First-principles data

Q: What does r2SCAN on r2SCAN+rVV10 geometries give for a free-standing rhombohedral (R3) HfO2(111) slab with 5 cation layers (indexed on a 5.1 × 5.1 × 5.1 Å cell, with 1 × (OH⁻ added on the positive face and H⁺ added on the negative face) per 44 Å² cell, faces named by its polarization as cut) (remark: not checked against measurements; the film left that phase as it relaxed, and what it became depends on the search; rough, as the bare film leaves this phase)?
A: The adsorption energy ΔE_ads of H2O on the bare slab, normalized per pair of surface charges added (negative if stabilizing) is -2.320 eV.

Task: estimate the r2SCAN on r2SCAN+rVV10 geometries result for a free-standing (100) slab of tetragonal (P42/nmc) Hf0.5Zr0.5O2 with 8 cation layers (cations ordered in alternating Hf and Zr planes, 3 H2O added to each face of the 37 Å² surface cell, Miller indices for a 3.6 × 3.6 × 5.2 Å cell) (remark: the same calculation in r2SCAN+rVV10 missed its lab check; it may have no barrier to the lower form; rough, as the bare film leaves this phase; only metastable).
Answer: total-energy change on adsorption per H2O added to the pristine slab (negative if stabilizing) -1.208 eV

Task: estimate the r2SCAN+rVV10 result for an isolated slab with 8 metal-atom layers built from bulk ferroelectric Pca21 ZrO2 in the (011) orientation (polar axis along c, under +1.5% biaxial strain, 1 OH⁻ adsorbed on the positive surface and 1 H⁺ on the negative surface per 39 Å² cell) (remark: not checked against measurements; rough, as the bare film leaves this phase).
Answer: adsorption energy ΔE_ads of H2O on the bare slab, normalized per pair of surface charges added (negative if stabilizing) -1.118 eV